{"compound": "hexagonal SnNi2Sb", "space_group": "P-6m2, No. 187", "method": "vdW-DF", "calculated band gap [eV]": 0.0}